{"compound": "Pd2PtSn4", "space_group": "C2/m", "method": "PBEsol", "calculated bandgap [eV]": 0.00}
{"compound": "monoclinic InGaAl2N4", "space_group": "C2/m, No. 12", "method": "PBE0", "calculated bandgap [eV]": 4.23}
{"compound": "BaHfSb2O8", "space_group": "P-3m1", "method": "r2SCAN", "m_e* [m_e]": 0.44}
{"compound": "tetragonal CaIr2As2", "space_group": "I4/mmm, No. 139", "method": "HSE06", "heat of formation [eV per atom]": -0.68}
{"compound": "Li3N", "space_group": "Pm-3m", "system": "-1% uniaxial strain along [001]", "method": "BEEF-vdW", "calculated direct band gap [eV]": 1.760}
{"compound": "orthorhombic CaAg2GeS4", "space_group": "I222, No. 23", "system": "ε_[100] = +0.75%, uniaxial", "method": "HSE06", "lattice parameter a [Å]": 6.867, "b lattice parameter [Å]": 7.142, "c lattice constant [Å]": 7.281, "mass per unit volume [g cm⁻³]": 4.248, "mean nearest-neighbour (NN) spacing [Å]": 2.374, "smallest first-neighbour distance of calcium [Å]": 2.885}
{"compound": "tetragonal K2MgCdP2", "space_group": "P-4m2, No. 115", "method": "QSGW", "calculated bandgap [eV]": 1.97}
{"compound": "trigonal Pt9Al2Ga", "space_group": "P-3m1, No. 164", "method": "HISS", "calculated bandgap [eV]": 0.00}